Computed values

Neutral V$_{\mathrm{Ir}}$ in monoclinic IrPtSi$_{2}$ (P2$_{1}$/m, No. 11) (32-atom supercell) was studied in DFT-PBEsol, where its density of states within about 0.4 eV of the Fermi level equals 0.180 states/eV per atom.
Al substituting for Si (next to 2 Si, 3 Ti and 4 Zr) in ZrTiSi2 (P21/m) (12.5% Al) was studied in DFT-r2SCAN, where its density of states within about 0.4 eV of the Fermi level equals 0.388 states/eV per atom.
Neutral C$_{\mathrm{i}}$ in Pd (27-atom supercell) was studied in DFT-PBEsol (remark: doubtful), where its density of states within about 0.4 eV of the Fermi level equals 1.384 states/eV per atom.
In$_{\mathrm{Li}}$ in tetragonal LiSr$_{4}$Mg (I422, No. 97) (1 in every 4 substituted) was studied in PW91, where its density of states within about 0.4 eV of the Fermi level equals 1.128 states/eV per atom.
Within PBE+D3(BJ), Al substituting for Sn in ZrTi2SnTe8 (P2/m) (1 in 4) is found to have a density of states within about 0.4 eV of the Fermi level of 0.495 states/eV per atom.
Within DFT-r2SCAN, tetragonal FeCo$_{3}$ (P4/mmm, No. 123) is found to have a density of states within about 0.4 eV of the Fermi level of 0.699 states/eV per atom, a spin polarisation near the Fermi level of -64.52 % and a largest spin moment on one atom of 2.896 μB.
Within DFT-PBEsol, the (100) surface of VO$_{2}$(B) (C2/m, No. 12) (film 11.5 angstroms in thickness) is found to have a density of states within about 0.4 eV of the Fermi level of 0.400 states/eV per atom, a spin polarisation near the Fermi level of 81.57 % and a largest spin moment on one atom of 1.370 μB.
P_S in Hf2SSeTe2 (P3m1) (1 in 4) was studied in optB88-vdW (remark: doubtful: the average over energy may be far from the value at the Fermi level itself, and can even change the other way), where its density of states within about 0.4 eV of the Fermi level equals 0.373 states/eV per atom.